Computed values

According to r²SCAN+rVV10, a neutral Cu vacancy in CuHg2Te3 (Imm2) has a M_tot(with vacancy) − M_tot(pristine) of 0.00 μ_B.
At the r²SCAN+rVV10 level, a neutral tellurium monovacancy (V_Te) in CdInSbTe (R3m, no. 160) shows a M_tot(with vacancy) − M_tot(pristine) of 0.00 μ_B.
According to r2SCAN, a neutral O vacancy in Ti4CO5 (C2/m) has a M_tot(with vacancy) − M_tot(pristine) of 1.51 μ_B.
At the r2SCAN level, a neutral nitrogen monovacancy (V_N) in Ti2GaN MAX phase shows a M_tot(with vacancy) − M_tot(pristine) of 1.49 μ_B.
According to r2SCAN, a neutral cadmium monovacancy (V_Cd) in HgCd2O3 (Immm, no. 71) has a M_tot(with vacancy) − M_tot(pristine) of 0.00 μ_B.
According to r²SCAN+U, a neutral molybdenum monovacancy (V_Mo) in Sc3MoO6 (R-3, no. 148) has a M_tot(with vacancy) − M_tot(pristine) of 2 μ_B.
At the LDA level, a neutral Ga vacancy in V8GaC4 (C2/m) shows a M_tot(with vacancy) − M_tot(pristine) of 0.00 μ_B.
According to r2SCAN, a neutral oxygen monovacancy (V_O) in CuNb3O8 (P2_1/c, no. 14) has a M_tot(with vacancy) − M_tot(pristine) of 0.00 μ_B.
According to r2SCAN, a neutral S vacancy in Ge4SeS3 (P-1) has a M_tot(with vacancy) − M_tot(pristine) of 0.00 μ_B.
According to r²SCAN+rVV10, a neutral tellurium monovacancy (V_Te) in DyAgTe2 (P-42_1m, no. 113) (remark: 4f moments left out) has a M_tot(with vacancy) − M_tot(pristine) of 0.00 μ_B.
At the r2SCAN level, a neutral zirconium monovacancy (V_Zr) in ZrSi2O6 (C2/c, no. 15) shows a M_tot(with vacancy) − M_tot(pristine) of 0.00 μ_B.
At the r2SCAN level, a neutral Se vacancy in CuAlGeSe4 (I-4) shows a M_tot(with vacancy) − M_tot(pristine) of 0.00 μ_B.
According to HSE06, a neutral oxygen monovacancy (V_O) in 3R-silver gallium oxide has a M_tot(with vacancy) − M_tot(pristine) of 0.00 μ_B.
According to r²SCAN+U, a neutral vanadium monovacancy (v_V) in SrV4O10 (P-1, no. 2) has a M_tot(with vacancy) − M_tot(pristine) of -5 μ_B.
At the r2SCAN level, a neutral In vacancy in Bi3InS6 (R3m) shows a M_tot(with vacancy) − M_tot(pristine) of 1 μ_B.
According to r²SCAN+rVV10, a neutral indium monovacancy (V_In) in sodium tetrachloroindate (NaInCl4) (Pbcn, no. 60) has a M_tot(with vacancy) − M_tot(pristine) of 1 μ_B.
According to r²SCAN+rVV10, a neutral selenium monovacancy (V_Se) in Li2HfSe3 (C2/m, no. 12) has a M_tot(with vacancy) − M_tot(pristine) of 0.00 μ_B.
According to r²SCAN+rVV10, a neutral tellurium monovacancy (V_Te) in CuCd2GaTe4 (I-42m, no. 121) has a M_tot(with vacancy) − M_tot(pristine) of 0.00 μ_B.
According to r2SCAN, a neutral oxygen monovacancy (V_O) in Rb2Pd3PtO6 (R-3m, no. 166) has a M_tot(with vacancy) − M_tot(pristine) of 0.00 μ_B.
At the HSE06 level, a neutral O vacancy in AgReO4 (I41/a) shows a M_tot(with vacancy) − M_tot(pristine) of 0.00 μ_B.
According to r2SCAN, a neutral oxygen monovacancy (V_O) in YAG garnet has a M_tot(with vacancy) − M_tot(pristine) of 0.00 μ_B.
At the r2SCAN level, a neutral magnesium monovacancy (V_Mg) in Mg3Ga2S6 (R3, no. 146) shows a M_tot(with vacancy) − M_tot(pristine) of 0.00 μ_B.
According to r2SCAN, a neutral hafnium monovacancy (V_Hf) in Ba2HfTiO6 (P4mm, no. 99) has a M_tot(with vacancy) − M_tot(pristine) of 2 μ_B.
At the r²SCAN+U level, a neutral O vacancy in Cs2MgSiO4 (Cmc21) shows a M_tot(with vacancy) − M_tot(pristine) of 0.00 μ_B.